Calculated properties

crystal; symmetry; functional; least pitch of two waveguides at 532 nm [nm]
tin tantalum oxide (SnTa2O6); R3m; MPB, on r2SCAN with the gap of HSE06; 682
YGaN2; I-42d; MPB, on r2SCAN with the gap of HSE06; 565
BaPbTi2O6; I4mm; MPB, on r2SCAN with the gap of HSE06; 676
Pb4Zr3TiO12; R3c; MPB, on r2SCAN with the gap of HSE06; 649
Ba3Zr2O7; I4/mmm; MPB, on r2SCAN with the gap of HSE06; 925